compound  space group  theory  remark  result
ZnRb2O2  I4/mmm, #139  DD-r2SCANH  -  calculated lowest direct band-gap energy E_dir 5.020 eV
MgGeZn2SO3  Pmm2, #25  GGA-PBEsol  -  Voigt–Reuss–Hill shear modulus 15.73 GPa; Young's modulus (Voigt–Reuss–Hill average) 43.54 GPa; highest zone-center phonon frequency of the computed cell 619.7 cm-1; VRH Poisson's ratio 0.384; polycrystalline longitudinal elastic wave velocity vl 4.640 km/s; shear sound speed (polycrystalline) 2.016 km/s
Zn3Pt  P63/mmc, #194  HSE  -  lowest Γ-point phonon frequency excluding acoustic modes (imaginary reported as negative) 69.39 cm-1
Pd3Pt3Ge2Si  P-6, #174  HSE  doubtful: it includes the strain energy of another functional's geometry  formation energy from the elements -0.75 eV atom⁻¹